DFT results

SCAN+rVV10 predicts that orthorhombic CsHg$_{2}$GaSe$_{4}$ in I222 has a computed band gap of 1.6 eV.

DFT-HSE06 predicts that Nb3Ru4Al in Cmmm has a computed band gap of 0.0 eV.

TM predicts that orthorhombic HfRhSi$_{2}$ in Pmn2$_{1}$ (on the lattice of HfNiSi2) has a computed band gap of 0.0 eV.

PBEsol+SOC predicts that hexagonal Gd$_{2}$In in P6$_{3}$/mmc has a computed band gap of 0.0 eV.

BEEF-vdW predicts that trigonal MgCu$_{2}$ZnGa$_{2}$ in P$\bar{3}$m1 has a computed band gap of 0.0 eV.

HSE12s predicts that orthorhombic TaNbP$_{2}$ in Pmm2 has a computed band gap of 0.0 eV.

DFT-HSE06 predicts that trigonal Co$_{2}$Fe$_{7}$ in P$\bar{3}$1m has a computed band gap of 0.0 eV.

vdW-DF gives In3AlSbAs3 in Cm a computed band gap of 0.0 eV.

PBEsol+DMFT gives orthorhombic ZrTa$_{2}$MoB$_{4}$ in Pmm2 a computed band gap of 0.0 eV.

DFT-r2SCAN predicts that Cd5ZnS2Te4 in P3m1 has a computed band gap of 0.6 eV.

DFT-HSE06 predicts that tetragonal AgInTe$_{2}$ (silver indium telluride) in I$\bar{4}$2m has a computed band gap of 1.7 eV. Experiment gives AgInTe2 (chalcopyrite, I-42d) a band gap of 0.96 eV.

MVS predicts that rhombohedral CsIrTe$_{2}$ in R$\bar{3}$m (+2.25% uniaxial strain along [0001], other dimensions held) has a computed band gap of 1.7 eV.